First-principles data

| formula | symmetry | case | functional | remark | ΔE_f [eV] |
|---|---|---|---|---|---|
| Cd7HgS4Se4 | P1 | neutral point defect V_Cd (site 3 of 7), pure-element reservoirs, 32-atom supercell | OFR2 | doubtful: it includes the strain energy of another functional's geometry | 3.80 |
| K2WO3S | C2/m | neutral point defect V_W, pure-element reservoirs, 28-atom supercell | DFT-PBEsol | - | 3.46 |
| Pt3SeS3Te2 | P3m1 | neutral Te vacancy (site 2 of 2), 36-atom cell, from the pure elements | DFT-r2SCAN | doubtful: it includes the strain energy of another functional's geometry | 1.40 |
| Sc8C3Se4O | R-3m | neutral point defect H_i, pure-element reservoirs, 32-atom supercell | r2SCAN+SOC | doubtful: it includes the strain energy of another functional's geometry | 0.39 |